Relaxed structures from a DFT study of these cases:
- MoO2Cl2 adsorbed on a full inhibitor layer of (dimethylamino)dimethyl(3,3,3-trifluoropropyl)silane (bound by SiMe2(C2H4CF3)(NMe2) + H* → SiC5H10F3* + C2H7N; 2.1 per nm²) on amorphous SiO2 with 4.1 OH per nm²
- the reaction O-H* + MoO2Cl2 → O-MoO2Cl* + HCl at a full inhibitor layer of (dimethylamino)dimethyl(3,3,3-trifluoropropyl)silane (bound by SiMe2(C2H4CF3)(NMe2) + H* → SiC5H10F3* + C2H7N; 2.1 per nm²) on amorphous SiO2 with 4.1 OH per nm²
- the reaction O-[C5H10F3Si]* + MoO2Cl2 → O-MoOCl2(O[C5H10F3Si])* at a full inhibitor layer of (dimethylamino)dimethyl(3,3,3-trifluoropropyl)silane (bound by SiMe2(C2H4CF3)(NMe2) + H* → SiC5H10F3* + C2H7N; 2.1 per nm²) on amorphous SiO2 with 4.1 OH per nm²
- MoO2Cl2 adsorbed on a full inhibitor layer of (dimethylamino)dimethyl(3,3,3-trifluoropropyl)silane (bound by SiMe2(C2H4CF3)(NMe2) + H* → SiC5H10F3* + C2H7N; 2.1 per nm²), less one molecule per cell, on amorphous SiO2 with 4.1 OH per nm²
- the reaction O-H* + MoO2Cl2 → O-MoO2Cl* + HCl at a full inhibitor layer of (dimethylamino)dimethyl(3,3,3-trifluoropropyl)silane (bound by SiMe2(C2H4CF3)(NMe2) + H* → SiC5H10F3* + C2H7N; 2.1 per nm²), less one molecule per cell, on amorphous SiO2 with 4.1 OH per nm²
- the reaction O-[C5H10F3Si]* + MoO2Cl2 → O-MoOCl2(O[C5H10F3Si])* at a full inhibitor layer of (dimethylamino)dimethyl(3,3,3-trifluoropropyl)silane (bound by SiMe2(C2H4CF3)(NMe2) + H* → SiC5H10F3* + C2H7N; 2.1 per nm²), less one molecule per cell, on amorphous SiO2 with 4.1 OH per nm²

They can include metastable forms and reference structures, such as a clean host or a free molecule. Learned potentials proposed many of the starting structures, and made any amorphous part.

A slab (C15F9H39O60Si32), relaxed in r2SCAN+rVV10 with the first 34 atoms held:
155
Lattice="12.0481 0 0 -0.1842 12.0409 0 0 0 27.5" pbc="T T F"
H 6.495 8.504 6
H 1.397 2.37 6.221
H 5.891 4.253 6.189
H 11.44 11.547 6.235
O 0.269 11.591 6.618
O 0.771 2.226 6.933
O 8.161 3.645 7.092
H 10.633 4.226 7.212
Si 6.606 3.958 7.436
Si 6.571 8.685 7.449
Si 0.771 0.764 7.654
O 7.192 10.182 7.743
H 2.94 4.14 7.884
Si 9.444 3.98 8.027
O 5.941 2.668 8.148
O 7.549 7.546 8.092
O 5.076 8.57 8.086
O 2.237 0.405 8.21
O 6.488 5.182 8.481
O 9.145 0.083 8.704
O 11.695 0.874 8.784
O 9.067 5.368 8.81
O 3.884 10.753 8.875
O 9.703 2.679 8.951
Si 7.654 6.183 8.968
Si 7.948 10.878 9
Si 3.326 0.06 9.347
Si 10.2 1.178 9.301
Si 4.285 9.267 9.312
O 8.806 9.659 9.647
O 2.968 8.441 9.835
O 6.863 11.426 10.101
O 5.329 9.28 10.562
O 2.308 11.819 10.685
Si 3.02 4.298 9.334
O 3.013 5.893 9.478
O 4.477 1.163 9.663
Si 5.372 2.513 9.669
O 4.39 3.744 9.993
O 1.807 3.604 10.158
O 7.319 6.456 10.523
Si 2.848 7.027 10.586
O 6.566 2.631 10.783
O 10.344 1.074 10.902
Si 9.189 9.478 11.216
O 1.408 6.801 11.302
O 10.669 10.025 11.461
O 11.742 3.241 11.563
O 4.133 7.041 11.588
Si 1.31 3.313 11.675
O 9.016 7.967 11.739
Si 7.088 11.487 11.707
O 9.084 3.139 11.888
Si 4.972 8.405 11.922
O 7.978 0.848 12.019
Si 10.502 2.292 11.957
Si 7.61 2.41 12.008
Si 7.671 7.086 11.964
Si 2.006 0.294 12.133
O 8.145 10.339 12.108
O 1.98 1.928 12.214
O 0.306 11.847 12.319
O 6.413 7.97 12.513
O 1.674 4.581 12.653
O 5.843 11.37 12.727
Si 1.143 6.125 12.76
Si 11.436 10.608 12.757
O 4.003 9.258 12.883
O 7.962 5.961 13.065
O 0.315 9.372 13.233
O 2.73 11.595 13.244
O 11.672 6.155 13.344
O 10.811 1.765 13.444
H 5.309 5.509 13.45
O 7.072 2.751 13.493
H 9.32 3.876 13.646
O 1.912 7.163 13.766
O 10.371 11.197 13.844
Si 3.366 10.289 13.965
H 7.875 10.222 14.241
Si 1.133 8.5 14.327
H 4.873 4.094 14.402
C 4.862 5.184 14.391
H 3.822 5.518 14.376
Si 5.935 11.327 14.39
Si 10.306 0.646 14.509
O 9.292 4.25 14.537
Si 8.545 5.694 14.557
F 3.58 2.076 14.685
O 8.748 0.991 14.754
O 7.133 10.345 14.844
Si 7.386 1.876 14.863
Si 11.267 6.543 14.903
O 9.67 6.808 14.942
O 2.276 9.495 14.876
O 4.538 10.756 14.947
O 6.225 0.77 14.984
H 1.311 3.273 15.038
H 5.786 8.246 15.105
O 0 7.928 15.335
O 7.392 5.663 15.673
F 2.133 0.935 15.827
C 2.853 2.082 15.824
H 2.641 4.157 15.77
O 11.112 0.705 15.892
C 1.975 3.3 15.905
O 11.739 5.381 15.888
Si 5.739 5.909 15.858
C 5.443 7.728 16.002
H 7.656 3.686 16.125
H 4.381 7.949 16.133
O 7.307 2.788 16.179
H 10.248 9.79 16.514
H 1.272 10.81 16.64
H 8.712 10.63 16.734
F 3.722 2.001 16.845
H 5.976 8.176 16.844
H 2.335 6.505 16.949
H 0.408 2.614 17.208
C 1.171 3.397 17.199
C 9.704 10.479 17.166
Si 10.798 0.044 17.401
H 5.564 3.976 17.358
H 4.132 4.976 17.419
C 5.227 5.014 17.415
Si 0.352 5.069 17.377
H 0.456 9.679 17.713
C 1.009 10.621 17.68
H 8.919 1.6 17.844
C 1.609 6.385 17.759
H 1.126 7.354 17.898
F 3.013 9.376 17.87
H 1.821 3.229 18.066
H 9.567 9.983 18.132
H 0.981 0.645 18.257
H 10.207 4.414 18.298
C 0.196 11.772 18.264
C 9.806 1.264 18.386
C 2.302 10.391 18.414
F 3.097 11.474 18.404
H 10.4 2.144 18.639
C 11.027 5.056 18.627
C 5.703 5.658 18.715
H 2.162 6.156 18.673
H 6.793 5.741 18.751
H 10.627 6.063 18.769
H 5.293 6.662 18.841
H 9.473 0.815 19.325
H -0.037 11.566 19.315
H 11.367 4.696 19.601
F 2.096 10.064 19.709
F 5.823 3.627 19.929
C 5.293 4.864 19.926
F 3.948 4.712 19.997
F 5.677 5.463 21.07

A slab (C15F9H39O60Si32), relaxed in r2SCAN+rVV10 with the first 34 atoms held:
155
Lattice="12.0481 0 0 -0.1842 12.0409 0 0 0 27.5" pbc="T T F"
H 6.495 8.504 6
H 1.397 2.37 6.221
H 5.891 4.253 6.189
H 11.44 11.547 6.235
O 0.269 11.591 6.618
O 0.771 2.226 6.933
O 8.161 3.645 7.092
H 10.633 4.226 7.212
Si 6.606 3.958 7.436
Si 6.571 8.685 7.449
Si 0.771 0.764 7.654
O 7.192 10.182 7.743
H 2.94 4.14 7.884
Si 9.444 3.98 8.027
O 5.941 2.668 8.148
O 7.549 7.546 8.092
O 5.076 8.57 8.086
O 2.237 0.405 8.21
O 6.488 5.182 8.481
O 9.145 0.083 8.704
O 11.695 0.874 8.784
O 9.067 5.368 8.81
O 3.884 10.753 8.875
O 9.703 2.679 8.951
Si 7.654 6.183 8.968
Si 7.948 10.878 9
Si 3.326 0.06 9.347
Si 10.2 1.178 9.301
Si 4.285 9.267 9.312
O 8.806 9.659 9.647
O 2.968 8.441 9.835
O 6.863 11.426 10.101
O 5.329 9.28 10.562
O 2.308 11.819 10.685
Si 3.019 4.297 9.337
O 3.013 5.892 9.479
O 4.478 1.162 9.663
Si 5.373 2.513 9.667
O 4.39 3.743 9.993
O 1.811 3.604 10.17
O 7.304 6.465 10.517
Si 2.85 7.026 10.588
O 6.576 2.636 10.771
O 10.345 1.076 10.905
Si 9.19 9.472 11.215
O 1.414 6.799 11.31
O 10.675 10.008 11.459
O 11.752 3.234 11.581
O 4.135 7.04 11.591
Si 1.32 3.312 11.69
O 9.003 7.963 11.74
Si 7.09 11.486 11.704
O 9.092 3.134 11.901
Si 4.965 8.412 11.924
O 7.97 0.849 12.019
Si 10.51 2.286 11.969
Si 7.612 2.414 12.001
Si 7.653 7.088 11.96
Si 2.009 0.294 12.135
O 8.153 10.343 12.106
O 1.994 1.927 12.225
O 0.308 11.842 12.311
O 6.405 7.98 12.521
O 1.689 4.581 12.665
O 5.837 11.349 12.711
Si 1.159 6.125 12.772
Si 11.44 10.602 12.752
O 3.985 9.26 12.88
O 7.929 5.946 13.046
O 0.321 9.372 13.237
O 2.728 11.603 13.255
O 11.689 6.152 13.353
O 10.822 1.755 13.458
O 7.056 2.761 13.478
H 9.309 3.887 13.668
H 4.88 5.6 13.803
O 1.925 7.168 13.774
O 10.369 11.193 13.831
Si 3.36 10.291 13.971
H 7.847 10.167 14.182
Si 1.14 8.5 14.333
Si 5.938 11.31 14.371
Si 10.292 0.633 14.509
Si 8.525 5.724 14.539
O 9.255 4.269 14.555
O 8.739 1.006 14.732
H 4.936 4.081 14.703
Si 7.371 1.878 14.84
C 4.728 5.148 14.787
O 7.141 10.332 14.818
O 6.228 0.757 14.949
Si 11.242 6.565 14.895
O 9.652 6.855 14.866
O 2.272 9.502 14.893
O 4.546 10.745 14.943
H 3.669 5.268 15.031
F 3.671 2.001 15.076
H 5.657 8.245 15.173
H 1.726 3.667 15.265
O 0.006 7.926 15.34
O 7.398 5.737 15.671
O 11.048 0.658 15.925
O 11.605 5.415 15.928
F 2.425 0.578 16.124
H 0.652 2.531 16.059
H 7.71 3.645 16.123
Si 5.791 5.97 16.069
C 5.462 7.787 16.144
O 7.268 2.789 16.158
C 1.385 3.323 16.248
C 3.254 1.637 16.308
H 10.335 9.661 16.309
H 4.421 7.995 16.408
H 8.732 10.37 16.529
H 1.194 10.615 16.808
H 2.424 6.341 16.919
H 6.096 8.305 16.866
F 4.32 1.193 16.986
C 2.573 2.768 17.025
C 9.721 10.266 16.981
Si 0.518 4.747 17.089
H 3.338 3.53 17.189
Si 10.483 11.918 17.365
H 5.734 4.085 17.633
C 5.616 5.167 17.748
C 1.725 6.024 17.699
H 8.649 1.269 17.768
C 0.852 10.472 17.833
H 0.272 9.546 17.857
H 9.594 9.702 17.91
H 2.288 2.386 18.009
H 10.562 3.694 18.002
H 1.202 6.917 18.047
H 4.602 5.344 18.122
F 2.818 9.206 18.164
H 0.811 0.533 18.278
C 0.027 11.661 18.318
C 9.493 0.91 18.361
C 11.437 4.175 18.445
H 7.653 5.625 18.386
H 2.311 5.648 18.541
C 2.079 10.224 18.665
F 2.887 11.298 18.733
H 9.978 1.777 18.812
C 6.63 5.692 18.765
H 6.442 6.739 19.015
H 11.911 3.454 19.114
H 11.088 5.011 19.056
H 9.086 0.306 19.177
H 11.8 11.518 19.369
F 6.93 3.628 19.884
F 1.77 9.887 19.936
C 6.602 4.925 20.059
F 5.384 4.948 20.637
F 7.474 5.432 20.955

A slab (C15Cl2F9H39MoO62Si32), relaxed in r2SCAN+rVV10 with the first 34 atoms held:
160
Lattice="12.0481 0 0 -0.1842 12.0409 0 0 0 30" pbc="T T F"
H 6.495 8.504 6
H 1.397 2.37 6.221
H 5.891 4.253 6.189
H 11.44 11.547 6.236
O 0.269 11.591 6.618
O 0.771 2.226 6.933
O 8.161 3.645 7.092
H 10.633 4.226 7.212
Si 6.606 3.958 7.436
Si 6.571 8.685 7.449
Si 0.771 0.764 7.654
O 7.192 10.182 7.744
H 2.94 4.14 7.884
Si 9.444 3.98 8.027
O 5.941 2.668 8.148
O 7.549 7.546 8.092
O 5.076 8.57 8.086
O 2.237 0.405 8.21
O 6.488 5.182 8.481
O 9.145 0.083 8.704
O 11.695 0.874 8.784
O 9.067 5.368 8.81
O 3.884 10.753 8.875
O 9.703 2.679 8.951
Si 7.654 6.183 8.968
Si 7.948 10.878 9.001
Si 3.326 0.06 9.346
Si 10.2 1.178 9.301
Si 4.285 9.267 9.312
O 8.806 9.659 9.647
O 2.968 8.441 9.835
O 6.863 11.426 10.101
O 5.329 9.28 10.562
O 2.308 11.819 10.685
Si 3.015 4.302 9.337
O 2.98 5.895 9.5
O 4.474 1.168 9.665
Si 5.371 2.519 9.668
O 4.391 3.754 9.989
O 1.81 3.592 10.16
O 7.297 6.471 10.511
Si 2.831 7.034 10.608
O 6.574 2.645 10.774
O 10.361 1.088 10.904
Si 9.189 9.481 11.218
O 1.409 6.796 11.369
O 10.671 10.016 11.484
O 11.761 3.266 11.587
O 4.127 7.049 11.599
Si 1.333 3.314 11.686
O 9.003 7.969 11.734
Si 7.094 11.499 11.702
O 9.101 3.152 11.881
Si 4.967 8.415 11.926
O 7.975 0.863 12.014
Si 10.519 2.309 11.957
Si 7.622 2.431 11.996
Si 7.654 7.092 11.951
Si 2.012 0.292 12.135
O 8.156 10.357 12.108
O 1.986 1.92 12.21
O 0.321 11.824 12.332
O 6.406 7.978 12.52
O 1.752 4.563 12.665
O 5.838 11.364 12.702
Si 1.214 6.096 12.838
Si 11.441 10.597 12.78
O 3.997 9.272 12.884
O 7.944 5.937 13.019
O 0.299 9.346 13.267
O 2.745 11.619 13.253
O 10.83 1.777 13.445
O 7.088 2.787 13.478
O 11.792 6.015 13.546
H 5.059 5.58 13.622
H 9.362 3.932 13.707
O 1.971 7.185 13.797
O 10.392 11.212 13.872
Si 3.377 10.309 13.969
H 7.891 10.235 14.24
Si 1.165 8.506 14.352
Si 5.943 11.336 14.361
Si 10.317 0.67 14.516
Si 8.527 5.771 14.524
H 5.004 4.092 14.566
O 9.271 4.32 14.587
C 4.813 5.165 14.602
O 8.758 1.02 14.736
H 3.74 5.316 14.746
Si 7.392 1.899 14.838
F 3.298 2.155 14.787
O 9.675 6.905 14.794
O 7.132 10.349 14.821
O 6.231 0.792 14.913
O 2.282 9.532 14.888
O 4.555 10.773 14.944
Si 11.244 6.589 14.993
H 5.608 8.301 15.142
O 0.063 7.919 15.387
O 7.401 5.884 15.642
O 11.087 0.76 15.922
Si 5.771 6.001 15.957
C 3.194 1.96 16.118
C 5.347 7.797 16.073
O 7.289 2.788 16.166
O 11.459 5.545 16.234
F 2.614 0.748 16.287
H 7.982 3.437 16.343
H 4.28 7.95 16.255
H 1.374 2.965 16.441
H 2.803 4 16.406
H 9.902 9.909 16.459
F 4.437 1.874 16.613
H 1.111 10.707 16.666
H 8.465 10.898 16.701
C 2.408 3.054 16.785
H 5.898 8.309 16.865
C 9.436 10.639 17.125
Si 10.675 0.097 17.411
H 5.707 4.074 17.453
O 9.316 4.324 17.475
C 5.475 5.134 17.585
H 0.093 9.594 17.579
C 0.746 10.466 17.665
H 4.404 5.204 17.801
Mo 10.668 5.188 17.931
H 2.02 6.243 17.871
Cl 10.121 7.439 17.939
F 2.569 8.976 17.879
H 8.874 1.716 17.958
H 9.25 10.143 18.081
H 0.874 0.478 18.324
C 2.521 2.974 18.305
C 0.021 11.654 18.286
O -0.042 4.036 18.395
C 9.757 1.317 18.46
H 7.335 5.748 18.547
C 1.939 10.022 18.464
H 3.561 3.108 18.616
F 2.857 10.994 18.617
H 2.231 1.977 18.653
H 10.385 2.151 18.774
C 6.264 5.704 18.762
C 1.927 5.99 18.931
H 5.942 6.717 19.015
Si 1.458 4.212 19.196
H 11.796 11.425 19.323
H 9.413 0.808 19.365
H 2.875 6.227 19.416
H 1.178 6.66 19.366
F 1.594 9.613 19.707
F 6.585 3.621 19.84
C 6.114 4.871 20.004
Cl 10.192 5.373 20.208
F 4.806 4.741 20.371
C 1.241 3.752 20.974
H 0.729 2.793 21.072
F 6.754 5.405 21.057
H 2.232 3.654 21.428
H 0.68 4.501 21.532

A slab (C15Cl2F9H39MoO62Si32), relaxed in r2SCAN+rVV10 with the first 34 atoms held:
160
Lattice="12.0481 0 0 -0.1842 12.0409 0 0 0 30" pbc="T T F"
H 6.495 8.504 6
H 1.397 2.37 6.221
H 5.891 4.253 6.189
H 11.44 11.547 6.236
O 0.269 11.591 6.618
O 0.771 2.226 6.933
O 8.161 3.645 7.092
H 10.633 4.226 7.212
Si 6.606 3.958 7.436
Si 6.571 8.685 7.449
Si 0.771 0.764 7.654
O 7.192 10.182 7.744
H 2.94 4.14 7.884
Si 9.444 3.98 8.027
O 5.941 2.668 8.148
O 7.549 7.546 8.092
O 5.076 8.57 8.086
O 2.237 0.405 8.21
O 6.488 5.182 8.481
O 9.145 0.083 8.704
O 11.695 0.874 8.784
O 9.067 5.368 8.81
O 3.884 10.753 8.875
O 9.703 2.679 8.951
Si 7.654 6.183 8.968
Si 7.948 10.878 9.001
Si 3.326 0.06 9.346
Si 10.2 1.178 9.301
Si 4.285 9.267 9.312
O 8.806 9.659 9.647
O 2.968 8.441 9.835
O 6.863 11.426 10.101
O 5.329 9.28 10.562
O 2.308 11.819 10.685
Si 3.013 4.303 9.337
O 2.979 5.897 9.5
O 4.474 1.168 9.665
Si 5.37 2.52 9.668
O 4.388 3.754 9.988
O 1.806 3.597 10.158
O 7.298 6.471 10.511
Si 2.83 7.034 10.609
O 6.57 2.647 10.776
O 10.363 1.092 10.904
Si 9.19 9.482 11.218
O 1.409 6.795 11.372
O 10.671 10.018 11.483
O 11.759 3.272 11.59
O 4.127 7.049 11.599
Si 1.331 3.317 11.684
O 9.003 7.97 11.733
Si 7.096 11.5 11.702
O 9.098 3.155 11.883
Si 4.968 8.415 11.925
O 7.98 0.865 12.006
Si 10.517 2.313 11.957
Si 7.62 2.431 11.997
Si 7.654 7.092 11.951
Si 2.013 0.294 12.134
O 8.158 10.358 12.108
O 1.984 1.921 12.201
O 0.323 11.823 12.335
O 6.406 7.978 12.52
O 1.755 4.564 12.664
O 5.844 11.373 12.709
Si 1.218 6.096 12.842
Si 11.444 10.595 12.779
O 3.996 9.276 12.879
O 7.947 5.937 13.018
O 0.302 9.343 13.261
O 2.751 11.626 13.254
O 10.827 1.778 13.443
O 7.084 2.777 13.481
O 11.8 6.012 13.555
H 9.361 3.933 13.717
H 5.012 5.589 13.661
O 1.977 7.186 13.799
O 10.397 11.209 13.874
Si 3.379 10.312 13.966
Si 1.169 8.507 14.349
H 7.907 10.251 14.264
Si 5.947 11.334 14.368
Si 10.316 0.668 14.512
Si 8.529 5.779 14.524
H 5.015 4.091 14.596
O 9.268 4.325 14.595
C 4.803 5.16 14.644
O 8.754 1.005 14.726
Si 7.393 1.892 14.843
F 3.114 2.193 14.767
H 3.731 5.287 14.82
O 9.679 6.911 14.79
O 7.132 10.343 14.827
O 6.229 0.788 14.934
O 2.283 9.538 14.884
O 4.558 10.766 14.943
Si 11.248 6.593 14.999
H 5.553 8.291 15.135
O 0.068 7.924 15.386
O 7.402 5.9 15.639
O 11.085 0.769 15.919
Si 5.778 6.008 15.979
C 3.179 2.053 16.107
C 5.346 7.803 16.087
O 7.315 2.785 16.169
O 11.457 5.559 16.247
H 8.002 3.446 16.319
H 4.29 7.955 16.324
F 2.84 0.772 16.383
H 2.528 4.02 16.408
F 4.464 2.207 16.464
H 1.259 2.803 16.532
H 9.845 9.942 16.467
H 1.178 10.794 16.679
H 8.43 10.954 16.744
C 2.289 3.033 16.815
H 5.937 8.33 16.839
C 9.407 10.678 17.145
Si 10.669 0.123 17.414
H 5.817 4.11 17.509
O 9.298 4.379 17.503
H 0.103 9.645 17.477
C 5.517 5.155 17.62
C 0.757 10.506 17.642
H 4.439 5.155 17.818
Mo 10.659 5.233 17.95
H 2.046 6.242 17.913
Cl 10.138 7.49 17.929
F 2.563 8.996 17.877
H 8.886 1.76 17.96
H 9.234 10.181 18.103
C 2.492 2.986 18.328
C 0.012 11.669 18.286
H 0.858 0.496 18.362
O -0.063 4.07 18.427
C 9.771 1.361 18.458
C 1.899 10.008 18.483
H 3.54 3.172 18.578
H 7.318 5.907 18.598
H 2.265 1.986 18.709
H 10.41 2.194 18.754
C 6.248 5.795 18.797
F 2.806 10.966 18.75
C 1.937 5.992 18.972
H 5.856 6.788 19.03
Si 1.436 4.223 19.232
H 11.774 11.407 19.311
H 9.434 0.867 19.374
H 1.197 6.678 19.398
H 2.886 6.209 19.466
F 1.478 9.528 19.676
F 6.693 3.754 19.914
C 6.134 4.971 20.05
Cl 10.191 5.452 20.226
F 4.833 4.757 20.397
C 1.215 3.758 21.008
H 0.716 2.792 21.102
F 6.717 5.563 21.106
H 2.204 3.673 21.468
H 0.641 4.499 21.563

A slab (C10Cl2F6H30MoO62Si31), relaxed in r2SCAN+rVV10 with the first 34 atoms held:
142
Lattice="12.0481 0 0 -0.1842 12.0409 0 0 0 27.5" pbc="T T F"
H 6.495 8.504 6
H 1.397 2.37 6.221
H 5.891 4.253 6.189
H 11.44 11.547 6.235
O 0.269 11.591 6.618
O 0.771 2.226 6.933
O 8.161 3.645 7.092
H 10.633 4.226 7.212
Si 6.606 3.958 7.436
Si 6.571 8.685 7.449
Si 0.771 0.764 7.654
O 7.192 10.182 7.743
H 2.94 4.14 7.884
Si 9.444 3.98 8.027
O 5.941 2.668 8.148
O 7.549 7.546 8.092
O 5.076 8.57 8.086
O 2.237 0.405 8.21
O 6.488 5.182 8.481
O 9.145 0.083 8.704
O 11.695 0.874 8.784
O 9.067 5.368 8.81
O 3.884 10.753 8.875
O 9.703 2.679 8.951
Si 7.654 6.183 8.968
Si 7.948 10.878 9
Si 3.326 0.06 9.347
Si 10.2 1.178 9.301
Si 4.285 9.267 9.312
O 8.806 9.659 9.647
O 2.968 8.441 9.835
O 6.863 11.426 10.101
O 5.329 9.28 10.562
O 2.308 11.819 10.685
Si 3.014 4.303 9.331
O 3.012 5.898 9.473
O 4.467 1.165 9.658
Si 5.361 2.513 9.663
O 4.378 3.745 9.988
O 1.796 3.619 10.157
O 7.316 6.452 10.522
Si 2.855 7.028 10.584
O 6.529 2.615 10.792
O 10.355 1.104 10.903
Si 9.19 9.47 11.215
O 1.415 6.805 11.304
O 10.678 10.008 11.464
O 11.722 3.299 11.557
O 4.133 7.037 11.594
Si 1.29 3.33 11.668
O 9.017 7.956 11.737
Si 7.102 11.483 11.717
O 9.033 3.171 11.759
Si 10.449 2.374 11.914
Si 4.98 8.402 11.921
O 7.964 0.859 12.049
Si 7.601 2.429 11.993
Si 7.675 7.071 11.964
Si 2.003 0.303 12.126
O 8.169 10.35 12.093
O 1.953 1.939 12.209
O 0.312 11.842 12.33
O 6.416 7.955 12.511
O 1.68 4.585 12.663
Si 1.164 6.136 12.762
Si 11.43 10.609 12.754
O 5.868 11.332 12.754
O 3.996 9.261 12.871
O 7.974 5.924 13.049
O 2.739 11.615 13.238
O 0.288 9.374 13.273
O 10.754 1.821 13.399
O 11.695 6.162 13.354
O 7.079 2.781 13.486
O 1.924 7.178 13.771
O 10.379 11.239 13.838
Si 3.371 10.3 13.949
Si 1.146 8.513 14.342
Si 10.268 0.69 14.435
Si 5.955 11.32 14.414
O 9.348 4.221 14.501
Si 8.586 5.66 14.517
F 3.666 2.242 14.728
O 8.755 1.027 14.837
Si 7.377 1.92 14.856
Si 11.27 6.573 14.891
O 9.674 6.818 14.905
H 5.656 8.125 14.947
O 2.281 9.517 14.88
O 7.097 10.301 14.903
O 4.535 10.764 14.939
O 6.248 0.777 14.978
H 4.603 6.697 14.951
H 1.644 3.776 15.096
H 10.079 4.123 15.123
F 1.861 1.214 15.369
O 0.032 7.912 15.367
H 7.899 10.583 15.361
O 7.417 5.612 15.629
C 5.161 7.391 15.585
H 0.052 0.882 15.725
C 2.797 2.161 15.743
O 11.138 0.843 15.83
O 11.649 5.358 15.887
C 2.139 3.48 16.024
H 7.332 3.822 15.991
O 7.281 2.866 16.15
H 2.948 4.195 16.197
H 4.448 7.935 16.21
Si 6.431 6.533 16.622
O 9.321 10.767 16.565
F 3.437 1.648 16.796
H 7.996 8.414 16.85
H 0.406 2.673 17.049
H 2.258 6.536 17.029
H 5.119 4.537 17.138
C 1.164 3.448 17.199
Si 0.279 5.084 17.39
Cl 0.494 10.896 17.419
C 7.504 7.732 17.547
C 5.588 5.308 17.76
C 1.493 6.43 17.803
Mo 10.346 11.368 17.769
H 1.005 7.399 17.919
H 1.693 3.198 18.124
H 8.279 7.226 18.127
H 6.912 8.339 18.236
H 7.249 4.025 18.346
H 10.159 4.3 18.259
H 4.772 5.845 18.257
Cl 9.868 1.343 18.554
C 10.933 4.987 18.611
H 2 6.193 18.743
C 6.472 4.638 18.808
H 10.476 5.97 18.754
F 5.051 2.752 19.023
O 10.04 10.385 19.088
H 6.959 5.371 19.456
H 11.269 4.634 19.588
C 5.688 3.721 19.708
F 4.739 4.39 20.405
F 6.481 3.114 20.612

A slab (C10Cl2F6H30MoO62Si31), relaxed in r2SCAN+rVV10 with the first 34 atoms held:
142
Lattice="12.0481 0 0 -0.1842 12.0409 0 0 0 27.5" pbc="T T F"
H 6.495 8.504 6
H 1.397 2.37 6.221
H 5.891 4.253 6.189
H 11.44 11.547 6.235
O 0.269 11.591 6.618
O 0.771 2.226 6.933
O 8.161 3.645 7.092
H 10.633 4.226 7.212
Si 6.606 3.958 7.436
Si 6.571 8.685 7.449
Si 0.771 0.764 7.654
O 7.192 10.182 7.743
H 2.94 4.14 7.884
Si 9.444 3.98 8.027
O 5.941 2.668 8.148
O 7.549 7.546 8.092
O 5.076 8.57 8.086
O 2.237 0.405 8.21
O 6.488 5.182 8.481
O 9.145 0.083 8.704
O 11.695 0.874 8.784
O 9.067 5.368 8.81
O 3.884 10.753 8.875
O 9.703 2.679 8.951
Si 7.654 6.183 8.968
Si 7.948 10.878 9
Si 3.326 0.06 9.347
Si 10.2 1.178 9.301
Si 4.285 9.267 9.312
O 8.806 9.659 9.647
O 2.968 8.441 9.835
O 6.863 11.426 10.101
O 5.329 9.28 10.562
O 2.308 11.819 10.685
Si 3.015 4.302 9.331
O 3.011 5.896 9.479
O 4.467 1.165 9.659
Si 5.362 2.513 9.664
O 4.38 3.745 9.988
O 1.798 3.614 10.157
O 7.311 6.452 10.521
Si 2.854 7.029 10.587
O 6.528 2.614 10.796
O 10.354 1.101 10.902
Si 9.188 9.466 11.215
O 1.413 6.809 11.306
O 10.679 9.999 11.459
O 11.72 3.297 11.553
O 4.13 7.042 11.6
Si 1.287 3.329 11.667
O 9.014 7.952 11.737
Si 7.103 11.481 11.717
O 9.034 3.168 11.764
Si 10.45 2.37 11.914
Si 4.977 8.407 11.924
O 7.965 0.856 12.05
Si 7.602 2.425 11.997
Si 7.669 7.071 11.964
Si 1.999 0.303 12.124
O 8.171 10.349 12.093
O 1.947 1.938 12.215
O 0.307 11.841 12.316
O 6.414 7.96 12.51
O 1.673 4.585 12.661
Si 11.435 10.601 12.744
Si 1.157 6.136 12.761
O 5.868 11.331 12.755
O 3.991 9.271 12.867
O 7.959 5.92 13.047
O 2.725 11.62 13.247
O 11.684 6.167 13.345
O 0.304 9.372 13.255
O 10.764 1.814 13.397
O 7.087 2.772 13.494
O 1.919 7.17 13.777
O 10.391 11.226 13.837
Si 3.365 10.304 13.951
Si 1.144 8.511 14.338
Si 10.286 0.678 14.433
Si 5.956 11.314 14.415
O 9.345 4.222 14.5
Si 8.572 5.657 14.516
O 8.773 1.013 14.834
F 3.628 2.241 14.753
H 4.639 6.763 14.762
Si 7.397 1.906 14.859
Si 11.253 6.58 14.88
O 9.656 6.822 14.897
O 2.279 9.514 14.882
O 7.094 10.288 14.895
O 4.53 10.772 14.938
O 6.262 0.768 14.986
H 5.714 8.161 14.971
H 1.435 3.567 15.064
H 10.088 4.138 15.11
O 0.016 7.92 15.354
H 7.881 10.557 15.385
C 5.153 7.388 15.497
F 1.999 1.103 15.636
O 7.406 5.591 15.626
H 0.078 0.839 15.725
O 11.164 0.828 15.824
C 2.82 2.192 15.82
O 11.63 5.365 15.877
C 2.021 3.453 15.979
H 7.395 3.795 16.017
H 2.747 4.272 15.993
H 4.396 7.893 16.103
O 7.312 2.839 16.162
H 5.082 4.334 16.593
Si 6.294 6.411 16.577
O 9.295 10.768 16.584
F 3.576 1.908 16.89
H 2.201 6.569 17.03
H 7.887 8.179 17.133
H 0.392 2.661 17.172
C 1.132 3.467 17.221
C 5.314 5.039 17.398
Si 0.236 5.101 17.393
Cl 0.464 10.817 17.431
H 4.349 5.445 17.72
C 7.262 7.502 17.722
C 1.442 6.453 17.808
Mo 10.332 11.344 17.79
H 0.944 7.417 17.925
H 1.732 3.292 18.119
H 10.109 4.316 18.238
H 6.603 8.11 18.344
H 7.911 6.931 18.389
H 5.698 3.204 18.52
H 7.05 4.313 18.548
Cl 9.916 1.343 18.563
C 5.958 4.263 18.556
C 10.872 5.013 18.594
H 10.407 5.995 18.711
H 1.956 6.222 18.745
O 9.997 10.376 19.111
H 11.192 4.678 19.583
C 5.508 4.772 19.895
F 4.175 4.603 20.075
F 5.748 6.092 20.053
F 6.124 4.135 20.906
